Computed values

Task: estimate the DFT-r2SCAN result for Ti on the Ca site (site 3 of 3) in 5H-CaAlSi in No. 187 (site fraction 1/15).
Answer: lattice constant a 4.181 Å, lattice constant c 21.46 Å, mean distance from the doped site to its 12 nearest neighbours 3.070 Å and change in volume per atom -2.443 %